Computed values

crystal  symmetry  system  functional  remark  result
Zr2GaB  R-3m, no. 166  -  r²SCAN  -  cell length a 3.471 angstrom; length of lattice vector c 20.36 angstrom; density 6.164 g/cm^3; mean NN distance 2.524 angstrom; smallest first-neighbour distance of zirconium 2.406 angstrom; maximum first-shell bond length around zirconium 2.406 angstrom
Li2Ba2SbBi  P-6m2, no. 187  +3% shear deformation between [0001] and [11-20]  HSE06  doubtful  average electron effective mass 0.34 m_0
CsZnCdBO3Cl2  R3, no. 146  at 1 gigapascals  r²SCAN  -  calculated E_g (direct) 4.238 eV
vanadium monotelluride  Cmcm, no. 63  ε_biax = -2% in the (001) plane  PBEsol+U  -  maximum site-projected spin moment 2.500 Bohr magnetons
InSbSe  Cm, no. 8  -  r²SCAN+rVV10  -  E_f -0.4 eV per atom
ordered InP0.6Sb0.4  Imm2, no. 44  ε_biax = +3% in the (001) plane  PET-MAD-S 1.6 (machine-learned potential)  -  volume per atom 30 Å3/atom
LiNbRhIn  F-43m  -  PBEsol  -  wavenumber of the lowest-lying optical phonon at the Brillouin zone centre (negative if imaginary) 180.9 cm-1; refractive index difference n_e − n_o 0.000
Ti3MoZn2  Cmmm, no. 65  -  PBEsol  -  volume per atom 15 Å3/atom
HfCu2Zn  P4/mmm, no. 123  -  r²SCAN  -  elastic stiffness coefficient c44 73.69 GPa
W3Pt  Pm-3n, no. 223  -  PBEsol  -  volume per atom 16 Å3/atom
Zr4Au4AlGa3  P-43m, no. 215  -  r²SCANh  -  calculated band-gap energy 1.2 eV
Kr  Fm-3m  at 2 GPa  HSE06+BSE  -  median optical transition energy 10.86 eV
AuIn3P2Te2  P-4m2  -  PBEsol+D3(BJ)  -  E_f -0.1 eV per atom
Pd6Ni  C2/m, no. 12  -  EAM (force field)  -  isotropic shear modulus μ (Hill approximation) 51.23 GPa; Hill-averaged Young's modulus 141.1 GPa; Poisson's ratio from the Hill-averaged bulk and shear moduli 0.377; longitudinal acoustic velocity (polycrystalline average) 4.736 km/s; polycrystalline transverse sound velocity 2.106 km/s; elastic-constant Debye temperature T_D 291.4 K
RuCo2NiAl2  P3m1, no. 156  -  PBEsol  -  density 7.872 g/cm^3; mean NN distance 2.436 angstrom; cell length a 4.040 angstrom; length of lattice vector c 4.948 angstrom; average nearest-neighbor distance at the 14-coordinate Al site 2.638 angstrom
Sc2CuGaO5  P3m1, no. 156  -  MS2  -  calculated band-gap energy 0.0 eV